DFT results

Cs2GeO2 (P-1); r²SCAN+rVV10; theoretical E_g: 1.95 eV
Y16Hf15ZrO56 (R-3m); r²SCAN; formation energy: -3.83 eV per atom
MnN2O6 (Pa-3), neutral oxygen vacancy; r²SCAN+U; change in total supercell magnetisation on introducing a vacancy: 0.00 Bohr magnetons
AlHf4C2 (Cmcm), dilute F solute; r²SCAN; E_sol(F_C): -3.76 eV; C-site substitutional solution enthalpy of F at solute saturation: 1.28 eV; relaxation volume of F on the C site: 1.5 Å3
SnIn2Te (I-42d), palladium replacing indium; r²SCAN+rVV10, against HSE06's band edges; acceptor ionisation energy (E_A − E_V): 0.17 eV; deepest defect transition level, from the nearer of the VBM and CBM: 0.17 eV
Ga6Mn2Sc3 (Pnma); r²SCAN (remark: the magnetic order is undecided); magnetization M: 0.00 Bohr magnetons per atom
Al5Co4Si (C2/m); r²SCAN; bulk modulus K: 162 GPa
melilite-type MnSr2Si2O7; r²SCAN; bulk modulus K: 92 GPa